Computed values

When NiPd₄SiSn (space group #123) is calculated with r2SCAN, the modulus of rigidity is 67 GPa and the Young modulus is 179 GPa.
When a neutral O vacancy in NaLiBe3O4 (space group P-1) is calculated with r2SCAN, the vacancy-induced change in total magnetic moment is 0.00 Bohr magnetons.